Calculations on the Σ57 (227)[1-10] symmetric tilt grain boundary in bcc W with PBEsol + Landauer transport (remark: the same calculation in r2SCAN missed its lab check) yield an area-normalized resistance of 1.35 fΩ m², a mean reflection coefficient for electrons of 56.1 % and a specific Landauer conductance (per unit area) of 0.4149 ×10¹⁵ S/m².